Computed values

Zr3Pd5In (P4/nmm) was studied in r2SCAN, where its compression modulus equals 144 GPa.

Within r2SCAN, CaAl2SiN4 (P3121) is found to have a compression modulus of 183 GPa.

Within r2SCAN, K3Y3AgMg4GaSe3S9 (P1) is found to have a compression modulus of 50 GPa.

Within r²SCAN+rVV10, rhombohedral strontium tin nitride SrSn2N2 (R-3m) is found to have a compression modulus of 43 GPa.

Within r2SCAN, cubic intermetallic MnNi2Zn (Fm-3m) is found to have a compression modulus of 163 GPa.

Within r²SCAN+rVV10, trigonal Sb7Te (P3m1) is found to have a compression modulus of 22 GPa.

Within r2SCAN, orthorhombic lutetium platinum germanide Lu2PtGe6 (Cmce) is found to have a compression modulus of 104 GPa.

Within r²SCAN+D4, monoclinic Cd2SbBr2 (P21) is found to have a compression modulus of 27 GPa.

tetragonal zirconium molybdenum germanide Zr4MoGe3 (I4/mcm) was studied in LDA, where its compression modulus equals 160 GPa.

orthorhombic holmium erbium tantalum boride Ho3Er3Ta4B20 (Cmmm) was studied in r²SCAN+rVV10, where its compression modulus equals 231 GPa.

monoclinic Si3O5S (C2/m) was studied in r²SCAN+rVV10, where its compression modulus equals 36 GPa.

rhombohedral scandium tantalum carbide Sc4Ta3C7 (R-3m) was studied in PBEsol, where its compression modulus equals 233 GPa.

Within r2SCAN, monoclinic ordered Cd0.5Zn0.5P2 (Pc) is found to have a compression modulus of 68 GPa.

trigonal Sb4Te (P-3m1) was studied in r²SCAN+D4, where its compression modulus equals 35 GPa.

Within r2SCAN, orthorhombic barium titanium oxide Ba2TiO4 (Fmm2) is found to have a compression modulus of 95 GPa.

triclinic rubidium lithium hafnium telluride Rb7LiHf22Te48 (P1) was studied in r²SCAN+rVV10, where its compression modulus equals 27 GPa.

Within r2SCAN, hexagonal intermetallic Ta2OsAl3 (P63/mmc) is found to have a compression modulus of 204 GPa.

cubic Ru9Zn6GeSb8 (Fm-3m) was studied in r²SCAN+rVV10, where its compression modulus equals 156 GPa.

Within r2SCAN, hexagonal Mg4PoSe3 (P-6m2) is found to have a compression modulus of 59 GPa.

Within r2SCAN, triclinic intermetallic Fe2Co13 (P-1) is found to have a compression modulus of 205 GPa.

tetragonal Ba2InO3Cl (P4/nmm) was studied in r²SCAN+rVV10, where its compression modulus equals 79 GPa.

Within r2SCAN, rhombohedral SrCaBiTaO6 (R3) is found to have a compression modulus of 109 GPa.

cubic nickel gallium germanide NiGaGe (F-43m) was studied in r2SCAN, where its compression modulus equals 120 GPa.

Rh3In3Sn (P21/m) was studied in r2SCAN, where its compression modulus equals 140 GPa.